monoclinic lead bismuth magnesium telluride (PbBi$_{15}$Mg$_{8}$Te$_{32}$) [Cm] / r2SCAN+rVV10 / V/N 32.4 Å^3/atom
orthorhombic calcium bismuth iodide (Ca$_{3}$BiI$_{3}$) [Pmmm] / a fit to the RPA's screening (on r2SCAN's bands) / range-separation parameter 1.14 Å⁻¹
monoclinic cesium barium strontium hydride (Cs$_{2}$BaSrH$_{6}$) [P2$_{1}$/c] / DD-RSH-CAM with spin-orbit coupling / computed DD-RSH-CAM direct–fundamental gap difference E$_{g}$,dir − E$_{g}$ 0.00 eV
orthorhombic barium calcium titanium oxide (BaCaTi$_{2}$O$_{6}$) [Pmc2$_{1}$], (100) face / r²SCAN / surface energy 1.08 J m-2
cubic BaF2 [Fm-3m] / r²SCAN / shear modulus 26 GPa / Young's modulus 67 GPa [observed: shear modulus 25 GPa (cubic, polycrystal, 293 K), Young's modulus 65.8 GPa]
rhombohedral thulium rhodium germanide (Tm$_{2}$Rh$_{3}$Ge) [R$\bar{3}$m], (11$\bar{2}$3) face / r²SCAN / surface energy 1.70 J m-2
trigonal zirconium nitride (Zr$_{16}$N$_{17}$) [P$\bar{3}$m1] / r2SCAN, from the Fermi surface / mean plasma frequency 4.60 eV
Ta4Se9 [Cmcm] / r2SCAN+rVV10 / E$_{form}$ -0.85 eV per atom